DFT results

DFT-HSE06 predicts that WCo$_2$Ni [#139] has a Debye temperature from elastic constants of 486.7 K.
DFT-r2SCAN predicts that Ca$_4$MgTe$_4$S [#71] has a Debye temperature from elastic constants of 282.3 K.
DFT-PBEsol gives V$_3$Ru$_5$ [#55] a Debye temperature from elastic constants of 490.0 K.
DFT-PBEsol predicts that RhPt8Pd2 [C2/m] has a Debye temperature from elastic constants of 275.0 K.
PET-OMat-S (machine-learned potential) predicts that Ag2ZnSnS4 [Pmc21] has a Debye temperature from elastic constants of 216.6 K.
DFT-r2SCAN predicts that zinc metavanadate [#38] has a Debye temperature from elastic constants of 307.3 K.
DFT-HSE06 predicts that La$_3$Ga$_4$ [#71] has a Debye temperature from elastic constants of 269.6 K.
DFT-PBEsol gives Th2NBiO [I-4m2] a Debye temperature from elastic constants of 250.1 K.
DFT-PBEsol gives Cu2HgSiS4 [I-42m] a Debye temperature from elastic constants of 299.0 K.
DFT-PBEsol predicts that HfTiMnRh [#99] has a Debye temperature from elastic constants of 369.9 K.
DFT-PBEsol gives VMo2 [Cmcm] a Debye temperature from elastic constants of 457.6 K.
DFT-PBEsol gives TaMo$_5$ [#12] a Debye temperature from elastic constants of 432.7 K.
DFT-PBEsol gives Ba$_2$Sr$_2$S$_3$O [#139] a Debye temperature from elastic constants of 291.7 K.
DFT-PBEsol predicts that BaMgAsH [#156] has a Debye temperature from elastic constants of 295.1 K.
DFT-PBEsol predicts that Zr2MoSi6 [C222] has a Debye temperature from elastic constants of 628.8 K.
DFT-PBEsol gives Nb$_3$WMo$_2$ [#8] a Debye temperature from elastic constants of 384.0 K.
DFT-PBEsol gives Ti$_2$NbAl$_9$ [#71] a Debye temperature from elastic constants of 663.8 K.
DFT-PBEsol predicts that Cs$_2$CaClI$_3$ [#71] has a Debye temperature from elastic constants of 115.3 K.
MACE-MPA-0 (machine-learned potential) gives AuRhGeSe$_4$ [#74] a Debye temperature from elastic constants of 192.6 K.
DFT-PBEsol gives V$_2$PdAg [#12] a Debye temperature from elastic constants of 412.0 K.
MACE-MPA-0 (machine-learned potential) predicts that ZnCdSn$_2$O$_6$ [#155] has a Debye temperature from elastic constants of 456.7 K.
DFT-PBEsol gives Ca$_2$Pd$_6$Sb [#12] a Debye temperature from elastic constants of 256.1 K.
DFT-PBEsol predicts that AgCuAl$_2$S$_4$ [#121] has a Debye temperature from elastic constants of 333.1 K.
DFT-PBEsol gives YNiCuZn [#160] a Debye temperature from elastic constants of 311.6 K.
PET-OMat-S+D3(BJ) (machine-learned potential) predicts that ordered AlAs$_{0.6}$Sb$_{0.4}$ [#8] has a Debye temperature from elastic constants of 332.7 K.
DFT-PBEsol gives La$_2$CuSi$_2$ [#12] a Debye temperature from elastic constants of 332.7 K.
MACE-MPA-0 (machine-learned potential) gives ScGa$_2$InO$_6$ [#15] a Debye temperature from elastic constants of 485.0 K.
DFT-PBEsol gives CaZrNbVO$_8$ [#119] a Debye temperature from elastic constants of 470.2 K.
PET-MAD-S 1.6 (machine-learned potential) predicts that La$_4$PtSeTe$_2$ [#74] has a Debye temperature from elastic constants of 201.7 K.
DFT-PBEsol predicts that Sr$_2$CaGa$_2$Ge$_2$ [#71] has a Debye temperature from elastic constants of 288.8 K.
DFT-PBEsol predicts that Hf$_2$In [#11] (remark: doubtful: it relaxed to a cell whose proportions differ from the given one's by over 8%) has a Debye temperature from elastic constants of 242.8 K.
DFT-HSE06 predicts that Sr$_2$Cu$_2$Zn [#12] has a Debye temperature from elastic constants of 205.2 K.